{"compound": "DySi3O", "space_group": "P-3m1", "method": "r²SCAN+rVV10", "average volume per atom [Å^3/atom]": 18.2}
{"compound": "NbCuBa2O6", "space_group": "Fm-3m", "method": "r²SCAN+U", "average volume per atom [Å^3/atom]": 13.1}